{"formula": "tetragonal Mg₂Sc₃Cu", "sg": "P4/mmm", "xc": "DFT-PBEsol", "remark": "without LO-TO splitting", "maximum zone-center phonon frequency (no LO-TO splitting) [cm⁻¹]": 259}
{"formula": "tetragonal Rb₄SSe", "sg": "P4/mmm", "case": "-1% biaxial strain in the (001) plane", "xc": "DFT-PBEsol", "remark": "without LO-TO splitting", "maximum zone-center phonon frequency (no LO-TO splitting) [cm⁻¹]": 161}